First-principles data

Task: estimate the transition-state theory on rev-vdW-DF2//r²SCAN+rVV10 result for the etch step (*Ge)(*Si)(*SiH)SiF + HF(g) + H2O(g) → (*Ge)(*Si)SiF2 + *SiH2 + H2O(g) (HF breaking the Si-Si dimer bond, with H2O as the proton's relay; Ge in place of one of the site's Si neighbours) on Si(100)-(2×1):H with one H on each dimer atom (1.18 nm² cell) (remark: r2SCAN+rVV10 missed its lab check on barriers).
Answer: log10 of the rate constant of crossing the barrier in s⁻¹ (from the adsorbed state, 25 °C) -5.2, log10 of the rate constant of crossing the barrier in s⁻¹ (from the adsorbed state, 250 °C) 1.8 and log10 of the rate constant of crossing the barrier in s⁻¹ (from the adsorbed state, 600 °C) 5.4

Q: What does PW6B95-D3(BJ)//ωB97X-D3(BJ) give for the gas-phase reaction MoO2Br2 + SiH3NHSiH3 → MoO(N(SiH3)2)(OH)Br2 (second reactant: a molecular model of an imide bridge; surface modeled: silicon nitride) (remark: not checked against measurements)?
A: The reaction enthalpy at 298 K is 3.7 kJ/mol.

Q: What does r²SCAN+rVV10 give for the reaction Si-O + HF → Si-F + H-O of one molecule with one Si-O bond in organosilicate glass (SiCOH) with two methyl groups to three Si (modelled as Si27C18O45H54) (at one 1.61 Å bond picked as typical, with the attacked Si bonded to 4 O, and the leaving O to 2 Si at an angle of 145° to the bond, before the molecule comes) (remark: the glass is a bond-switching model)?
A: The Bader charge of the attacked Si is 3.27 e and the Bader charge of the leaving O is -1.64 e.

Task: estimate the r²SCAN result for a substrate-free layer, 2.34 nm thick, parallel to the (110) plane of Ta (Im-3m) (10 atomic layers, 300 K, current along [1-1-1], by projection on atomic spheres).
Answer: share of the ballistic conductance (layer 1 from the top) 10.4 %, share of the ballistic conductance (layer 2 from the top) 8.2 %, share of the ballistic conductance (layer 3 from the top) 10.2 %, share of the ballistic conductance (layer 4 from the top) 10.5 % and share of the ballistic conductance (layer 5 from the top) 10.6 %